With HSE06, we obtain for V_C close to the interface between nitrided SiO2 and the polar faces of 4H-SiC (0.8 Å into the 4H-SiC from interface 2, the C face, (000-1), of 4H-SiC against nitrided SiO2, at a site bonded to 1 O + 3 Si) (remark: one site in one model) a total spin magnetic moment (q = -1) of 1 μB, a shortest interatomic distance across the vacant site, O-Si, for charge state q = -1 of 1.66 Å and a highest Hirshfeld atomic spin density, on Si, q = -1 of 0.24 μB.
With PBEsol ΔSCF on r2SCAN geometries, we obtain for Hg substituting for Cd in zinc-blende cadmium telluride (No. 216) (charge 0, atom: Cd with 4 Te at 2.84 Å, 4.6 Å from the defect) (remark: such values missed their lab check, which had only other elements) a Cd 3d core-level shift (CLS) referenced to the ideal bulk crystal of -0.01 eV.
Calculations on GeTe (R3m) (polar rhombohedral structure, in tension along [10-11], other stresses relaxed) with r²SCAN (remark: this method missed its lab check; the functionals may not fail in the same way) yield an ideal tensile strength (first maximum of the true stress) of 1.69 GPa and a ratio of theoretical strength to Young's modulus (σth/E) of 0.057.
With r2SCAN on HSE06 geometries, we obtain for Mg substituting for Ge in α-quartz germania (charge +2, spin 2, about C1 symmetry, nucleus: O with 2 Ge at 1.72 to 1.75 Å, 4.94 Å from the atom with the most spin) (remark: a lower, rearranged state exists; the ground state is unsure; in a test radical the isotropic part was over 25% off the all-electron value) a ¹⁷O isotropic hyperfine coupling constant of -0.40 MHz and an axial component of the ¹⁷O hyperfine tensor, (A∥ − A_iso)/2 of -3.46 MHz.
Calculations on 2H-MoS2 (P63/mmc) substitutionally doped with bromine to 3.7×10²⁰ cm⁻³ (1% of the sulfur sites) (bulk vdW solid, neutral dopant array, undoped-host lattice parameters from r2SCAN+rVV10, site point group m, SOC off) with LAK on r2SCAN+rVV10 geometries (remark: not checked against measurements; another form is close in energy, and other methods may prefer it; other states lie between the host-like edges) yield a calculated doped-minus-undoped band gap difference using the host-like band edges of -0.011 eV.
Calculations on the gas-phase abstraction TS for Ti(CH3)Cl3 + Cl → Ti(CH2)Cl3 + HCl (doublet pathway) with ωB97X-D3(BJ) yield a magnitude of the imaginary wavenumber of 1278 cm⁻¹, a bond length d_C–Cl of the additional bond between the two reacting species of 2.83 Å, a Mayer bond order of the additional C–Cl bond between the two reactants of 0.13, a sum of Hirshfeld atomic charges Σq over the fragment from reactant 1 of 0.15 e and a summed atomic spin populations Σρ_spin of the reactant 1 fragment of 0.61.
With RPBE//rev-vdW-DF2, we obtain for Al(C2H5)3F(a) → Al(C2H5)3(a) + F(a) on RuAl(110)-Al/Ru (remark: this method puts whole depositions too far uphill; a bond is so stretched that an adsorbate may be little more than its pieces) a reaction energy relative to isolated adsorbed species, without coadsorbate interactions of 0.15 eV.
Calculations on gaseous As(OH)(OiPr)2 (name: hydroxydiisopropoxyarsine) with G0W0@ωB97X-D3(BJ)//ωB97X-D3(BJ) yield a negative of the energy of occupied level 1 relative to vacuum, counted from the highest, degenerate levels grouped of 9.9 eV, a negative of the energy of occupied level 2 relative to vacuum, counted from the highest, degenerate levels grouped of 10.4 eV, a negative of the energy of occupied level 3 relative to vacuum, counted from the highest, degenerate levels grouped of 11.0 eV, a negative of the energy of occupied level 4 relative to vacuum, counted from the highest, degenerate levels grouped of 12.0 eV, a negative of the energy of occupied level 5 relative to vacuum, counted from the highest, degenerate levels grouped of 12.4 eV and a negative of the energy of occupied level 6 relative to vacuum, counted from the highest, degenerate levels grouped of 12.7 eV.
Calculations on an interstitial C atom in monoclinic zirconium dioxide (μ_tot(q = +4) = 0 μB, μ_tot(q = +3) = 1 μB, q = +4 in a metastable atomic configuration) with HSE06 (remark: one charge is never the lowest (negative U); the host also self-traps holes; such barriers missed their lab check, and real ones can be far lower) yield a classical hole capture barrier at charge +3 from the configuration coordinate diagram of 0.06 eV and a Marcus barrier for hole capture in charge state +3 of 0.09 eV.
Calculations on an O atom (neighbours Ga at 1.85 Å (which has 4 O), Ga at 1.89 Å (4 O), Ga at 2.05 Å (5 O); 2.8 Å from the defect) at an O vacancy (charge +2; the missing O was bonded to 1 In and 2 Ga; nearest metals In at 2.1 Å, Ga at 2.2 Å, Ga at 2.4 Å, Ga at 3.0 Å and Ga at 3.7 Å) in amorphous InGaO_x (In/Ga = 1/2) (1 eV broadening applied, energy calibrant: measured ZnO peak) with r2SCAN with half a core hole (remark: not checked against measurements; a learned potential made the glass; includes a lasting rearrangement of the glass) yield an O K-edge XANES peak height (absolute cross section, peak 1 of 4) of 1.17 Mb, an O K-edge XAS intensity at the top of peak 2 of 4 (as a cross section) of 0.70 Mb, a peak absorption cross section σ_peak at the oxygen K edge (3rd peak out of 4) of 0.69 Mb and a peak absorption cross section σ_peak at the oxygen K edge (4th peak out of 4) of 0.53 Mb.
With HISS, we obtain for N on O's site in rhombohedral LaAlO3 (R-3c) (net spin 0 μB at charge +3 and 1 μB at charge +2, in a metastable form at charge +2) (remark: it has rearranged away from the named sites; one charge is never the lowest (negative U); such values missed their lab check) a vertical absorption energy for exciting an electron from the defect at charge +2 to the conduction band of 2.57 eV and a vertical luminescence energy for valence-band hole capture, initial defect charge +2 of 3.59 eV.
Calculations on Ru(CH2CHCHCH2)(CO)3* dissociation into Ru(CH2CHCHCH2)(CO)2* and CO* on Ru(0001) with 1.9 preadsorbed CH2CHCHCH2 per nm² (periodic surface cell of 1.59 square nanometres) with RPBE//rev-vdW-DF2 (remark: a ligand is bound by another atom than usual) yield a barrier height from the adsorbed reactant to the transition state of 0.18 eV.
Calculations on an O atom (bonded to 2 In and 2 Zn; 2.97 Å from the defect) at an O vacancy holding two H (charge 0; as two H on metals; the missing O was bonded to 4 Zn; nearest metals Zn at 1.7 Å, Zn at 2.0 Å, Zn at 2.1 Å, Zn at 2.6 Å and In at 3.1 Å) in amorphous InZnO_x (In/Zn = 1/5) with r²SCAN (remark: such values missed their lab check; a learned potential made the glass) yield a NQCC C_Q for ¹⁷O of 2.59 MHz and a quadrupole asymmetry parameter η of 0.46.
Calculations on a Ti monovacancy in anatase titania (μ_tot(q = -1) = 1 μB, μ_tot(q = -2) = 0 μB, q = -2 in a metastable atomic configuration) with DD-r2SCAN (remark: one charge is never the lowest (negative U); the host also self-traps holes; such values missed their lab check) yield a PL FWHM (0 K, hole capture, initial charge -2) of 0.69 eV.
With ωB97M-V with measured sublimation enthalpies and rev-vdW-DF2's formation energy of the solid, we obtain for the reaction 5 MoH2Cp2(g) + 3/2 Si2Cl6(g) + 29/2 H2(g) → Mo5Si3(s) + 5 CpH(g) + 25/2 C2H4(g) + 9 HCl(g) (remark: this method missed its lab check) a reaction enthalpy ΔH at T = 298 K of 1.27 eV.
With r2SCAN on r2SCAN+rVV10 geometries, we obtain for a Cl atom (bonded to Ta; Cl-Ta 2.31 Å; one of 2 alike) of intact adsorbed TaCl5 on clean monoclinic HfO2(-111) slab (surface coverage 0.76 nm⁻²) a Q_Bader of Cl (ground state) of -0.52 e, a QTAIM charge of Cl in the presence of the core hole, including the hole's charge of 0.10 e, a screening electrons gained by the adsorbate with the core hole (Bader count, which overstates charge transfer) of 0.17 and a range of initial-state Cl 2p3/2 core-level shifts among like atoms (max − min) of 0.17 eV.